Calculated properties

According to HSE06, a neutral scandium-site vacancy (VSc) in ScZnIn [P63mc] (relative to the pure elements, supercell of 36 atoms) (remark: doubtful: it includes the strain energy of another functional's geometry) has a formation energy of 2.79 eV.